Simulation summary

[r²SCAN-D4//ωB97X-D3(BJ)] gas-phase dissociative ionization e⁻ + GaH2(NEtMe) → GaH(NEtMe) + H⁺ + 2 e⁻ (remark: not checked against measurements): thermodynamic threshold (T = 0 K) = 16.95 eV
[B2GP-PLYP-D3(BJ)//ωB97X-D3(BJ)] e + SnF(OH)₂ → F + Sn(OH)₂+ + 2e (dissociative ionization, gas phase) (remark: not checked against measurements): thermodynamic threshold (T = 0 K) = 12.29 eV
[PBE0-D3(BJ)//ωB97X-D3(BJ)] the gas-phase dissociative ionization e⁻ + CCl → C⁺ + Cl + 2 e⁻ (remark: not checked against measurements): thermodynamic threshold (T = 0 K) = 15.82 eV
[B2GP-PLYP-D3(BJ)//ωB97X-D3(BJ)] the gas-phase dissociative ionization e⁻ + SiCl2(PMe3) → SiCl2 + PMe3⁺ + 2 e⁻ (remark: not checked against measurements): thermodynamic threshold (T = 0 K) = 8.86 eV
[B2GP-PLYP-D3(BJ)//ωB97X-D3(BJ)] gas-phase ion-pair formation e⁻ + Si(CH2tBu)(OMe)3 → Si(CH2tBu)(OMe)2⁺ + OCH3⁻ + e⁻ (remark: not checked against measurements): thermodynamic threshold (T = 0 K) = 9.31 eV
[r²SCAN-D4//ωB97X-D3(BJ)] electron-impact dissociative attachment of CF₃CHO gas forming CF₂CHO and F⁻, parent molecule: trifluoroacetaldehyde (remark: not checked against measurements): thermodynamic threshold (T = 0 K) = 1.30 eV
[CCSD(T)//ωB97X-D3(BJ)] gas-phase ion-pair formation e⁻ + MeCN → CMe⁻ + N⁺ + e⁻, parent molecule: acetonitrile (remark: not checked against measurements): thermodynamic threshold (T = 0 K) = 23.13 eV
[B2GP-PLYP-D3(BJ)//ωB97X-D3(BJ)] electron ionization of gaseous W(C₆H₆)₂ with neutral loss of W(C₆H₆) to leave C₆H₆⁺ and 2 free electrons (remark: not checked against measurements; a ground state's spin is unsure): thermodynamic threshold (T = 0 K) = 13.63 eV
[PBE0-D3(BJ)//ωB97X-D3(BJ)] the gas-phase dissociative electron attachment e⁻ + WClBr3 → WClBr2⁻ + Br (remark: not checked against measurements): thermodynamic threshold (T = 0 K) = 1.34 eV
[PBE0-D3(BJ)//ωB97X-D3(BJ)] the gas-phase dissociative electron attachment e⁻ + AsCl2(NHtBu) → AsCl2⁻ + NHtBu (remark: not checked against measurements; a ground state's spin is unsure): thermodynamic threshold (T = 0 K) = 1.08 eV
[PBE0-D3(BJ)//ωB97X-D3(BJ)] the gas-phase ion-pair formation e⁻ + WOBr → WO⁺ + Br⁻ + e⁻ (remark: not checked against measurements): thermodynamic threshold (T = 0 K) = 8.57 eV
[PBE0-D3(BJ)//ωB97X-D3(BJ)] dissociative electron attachment to gas-phase SnHI₂ yielding SnI₂⁻ + H (remark: not checked against measurements): thermodynamic threshold (T = 0 K) = -0.72 eV
[CCSD(T)//ωB97X-D3(BJ)] electron-impact dissociative attachment of CdF₂ gas forming CdF and F⁻ (remark: not checked against measurements): thermodynamic threshold (T = 0 K) = 1.09 eV
[B2GP-PLYP-D3(BJ)//ωB97X-D3(BJ)] electron-induced heterolysis B(GeH₃)Cl₂ → BCl₂⁺ + GeH₃⁻ in the gas phase (remark: not checked against measurements): thermodynamic threshold (T = 0 K) = 9.24 eV
[ωB97M-V//ωB97X-D3(BJ)] gas-phase dissociative electron attachment e⁻ + Ru(CO)4(CNMe) → Ru(CO)4 + CNMe⁻ (as loosely held pieces), CNMe: methyl isocyanide (remark: not checked against measurements): thermodynamic threshold (T = 0 K) = 1.79 eV
[ωB97M-V//ωB97X-D3(BJ)] electron-impact dissociative attachment of IrO(OH)₂ gas forming Ir(OH)₂ and O⁻ (remark: not checked against measurements; includes a large, rough spin-orbit shift; a ground state's spin is unsure; spin-contaminated): thermodynamic threshold (T = 0 K) = 3.13 eV
[B2GP-PLYP-D3(BJ)//ωB97X-D3(BJ)] e + CuCl(NH₂) → Cl + Cu(NH₂)+ + 2e (dissociative ionization, gas phase) (remark: not checked against measurements; the double hybrid and the other functionals disagree): thermodynamic threshold (T = 0 K) = 10.56 eV
[PBE0-D3(BJ)//ωB97X-D3(BJ)] gas-phase dissociative electron attachment e⁻ + Sn(OMe) → Sn⁻ + OCH3 (remark: not checked against measurements): thermodynamic threshold (T = 0 K) = 1.74 eV
[ωB97M-V//ωB97X-D3(BJ)] electron-induced heterolysis SiF₂(NCO) → SiF₂⁺ + NCO⁻ in the gas phase (remark: not checked against measurements): thermodynamic threshold (T = 0 K) = 10.07 eV
[r²SCAN-D4//ωB97X-D3(BJ)] gas-phase ion-pair formation e⁻ + HNMe2 → NHMe⁺ (rearranged) + CH3⁻ + e⁻, parent molecule: dimethylamine (remark: not checked against measurements): thermodynamic threshold (T = 0 K) = 9.38 eV
[CCSD(T)//ωB97X-D3(BJ)] the gas-phase dissociative ionization e⁻ + BMe(NMe2) → BMe + NMe2⁺ + 2 e⁻ (remark: not checked against measurements; a ground state's spin is unsure; the ion is taken intact, though it has a lower isomer): thermodynamic threshold (T = 0 K) = 12.99 eV
[r²SCAN-D4//ωB97X-D3(BJ)] gas-phase dissociative electron attachment e⁻ + Htfac → tfac + H⁻, parent molecule: trifluoroacetylacetone (enol), tfac: the neutral radical of the trifluoroacetylacetonato ligand (remark: not checked against measurements): thermodynamic threshold (T = 0 K) = 3.29 eV
[CCSD(T)//ωB97X-D3(BJ)] dissociative electron attachment to gas-phase AsOF₃ yielding AsOF₂⁻ + F (remark: not checked against measurements): thermodynamic threshold (T = 0 K) = 0.47 eV
[r²SCAN-D4//ωB97X-D3(BJ)] gas-phase ion-pair formation e⁻ + SnCl(OMe) → SnCl⁺ + OCH3⁻ + e⁻ (remark: not checked against measurements): thermodynamic threshold (T = 0 K) = 9.16 eV
[PBE0-D3(BJ)//ωB97X-D3(BJ)] gas-phase dissociative electron attachment e⁻ + CF3C≡CH → CF3CC⁻ + H, parent molecule: 3,3,3-trifluoropropyne (remark: not checked against measurements): thermodynamic threshold (T = 0 K) = 1.74 eV
[CCSD(T)//ωB97X-D3(BJ)] dissociative electron attachment to gas-phase ZrCl(OH) yielding Zr(OH)⁻ + Cl (remark: not checked against measurements; a ground state's spin is unsure): thermodynamic threshold (T = 0 K) = 4.60 eV
[B2GP-PLYP-D3(BJ)//ωB97X-D3(BJ)] electron-impact dissociative attachment of MoCl(CO)₄ gas forming Mo(CO)₄ and Cl⁻ (remark: not checked against measurements): thermodynamic threshold (T = 0 K) = -0.54 eV
[B2GP-PLYP-D3(BJ)//ωB97X-D3(BJ)] gas-phase dissociative ionization e⁻ + PPhCl2 → PPhCl + Cl⁺ + 2 e⁻ (remark: not checked against measurements): thermodynamic threshold (T = 0 K) = 16.17 eV
[PBE0-D3(BJ)//ωB97X-D3(BJ)] electron-impact dissociative attachment of SiCl₂(NiPr₂) gas forming SiCl(NiPr₂) and Cl⁻ (remark: not checked against measurements): thermodynamic threshold (T = 0 K) = -0.65 eV
[ωB97M-V//ωB97X-D3(BJ)] gas-phase dissociative electron attachment e⁻ + W(CO)4(NCMe) → W(CO)4⁻ + MeCN, NCMe: acetonitrile (remark: not checked against measurements): thermodynamic threshold (T = 0 K) = -0.31 eV
[ωB97M-V//ωB97X-D3(BJ)] gas-phase ion-pair formation e⁻ + AlCl2(StBu) → AlCl2⁻ + StBu⁺ (rearranged) + e⁻ (remark: not checked against measurements): thermodynamic threshold (T = 0 K) = 7.78 eV
[PBE0-D3(BJ)//ωB97X-D3(BJ)] electron-induced heterolysis WF(NH₂) → WF⁺ + NH₂⁻ in the gas phase (remark: not checked against measurements; a ground state's spin is unsure): thermodynamic threshold (T = 0 K) = 11.72 eV